Simulation summary

compound  symmetry  case  functional  remark  result
MAX-phase Ta₂GaC  -  -  MS-PBEl  -  DOS within ~0.2 eV of E_F 0.372 states/eV per atom
TiIr₄  I4/m, #87  -  PBEsol  -  mean atomic volume 14 Å^3/atom
ordered In₀.₅Ga₀.₅As₀.₂₅P₀.₅Sb₀.₂₅  P2, #3  pressurized to 0.5 GPa  HLE16  -  theoretical minimum vertical band gap 0.414 eV
RuAl₃  P3̄m1, #164  -  M06-SX  -  theoretical band gap E_g 0.0 eV
chalcopyrite CuTlTe₂  -  (001) plane strained biaxially by -0.5%  HSE06  -  mean atomic volume 31 Å^3/atom
Sc2NiIr  Cmmm  -  r2SCAN  -  mean atomic volume 16 Å^3/atom
ordered Al₀.₅In₀.₅SiS₃  Cm, #8  -1.2% axial strain in the [100] direction  MACE-MPA-0+D3(BJ) (machine-learned potential)  -  min. optical phonon freq. at Γ (imag. as negative) 46.75 cm^-1
ordered SrSe₀.₅S₀.₅  P4/mmm, #123  -  PET-OMat-S (machine-learned potential)  -  alloy formation enthalpy from the Fm3̄m parent compounds SrS and SrSe 14.06 meV per atom
TiSiC₂  R3m, #160  -  HSEsol  -  theoretical band gap E_g 2.1 eV
BaCuZnGa  R3m  -  SevenNet-0 (machine-learned potential)  -  C44 11.33 GPa; VRH Poisson's ratio 0.347; polycrystalline longitudinal sound velocity 3.374 km/s; transverse elastic wave velocity in the polycrystal 1.633 km/s; Debye temperature (elastic) 189.2 K
Rb3NaAuICl2  Pm  -  PBEsol  without LO-TO splitting  highest Γ-point phonon frequency 148 cm^-1
Y2In2AlN5  R-3m  -  MGGAC  -  hole effective mass (harmonic mean over directions) 0.657 m₀